- InNaPbPt (F-43m): PET-OMat-S (machine-learned potential) V/N 21.4 Å³/atom